First-principles data

| formula | system | theory | net spin on all the C atoms [electrons] | net spin on all the Mg atoms [electrons] | net spin on all the Si atoms [electrons] | net spin on all the Ti atoms [electrons] |
|---|---|---|---|---|---|---|
| 4H-CSi | titanium–magnesium complex (TiSi–MgSi), 4H, q = -1, S = 1/2, Si(k)–Si(k) sites, approx. C1 symmetry | PBEsol on HSE06 geometries | 0.85 | 0.04 | 0.07 | 0.04 |